First-principles data

When Ti_W at the (211) twin boundary in C11b WSi<sub>2</sub> (one solute per 0.85 nm² of boundary area) is calculated with PBEsol (remark: not checked against measurements), the E<sub>seg</sub> at the most stable segregation site, relative to a substitutional site in bulk WSi<sub>2</sub> (negative if bound) is -0.33 eV.